First-principles data

[GGA-PBEsol] Mo2CrPtN (space group P4/mmm, #123): ΔEf = -0.38 eV/atom